formula  symmetry  case  method  remark  result
Pd3PtS8  C2/m  -  DFT-HSE06  doubtful: it includes the strain energy of another functional's geometry  alloy formation enthalpy from the Pnnm parent compounds PtS₂ and PdS₂ 5.760 meV atom⁻¹
CuBi  Pmma  nanosheet, 2-layer  r²SCAN+D3(BJ)  -  energy of cleavage 0.56 J/m²
Nb₃MnS₆  P6₃22  -  DFT-HSE06  -  largest atomic spin magnetic moment 4.407 μ_B
KBaTa₂O₆  Fm3̄m  neutral K self-interstitial, 30 atoms per supercell  DFT-HSE06  -  mean density of states in a window of roughly ±0.4 eV centred on E_F 0.162 states/eV per atom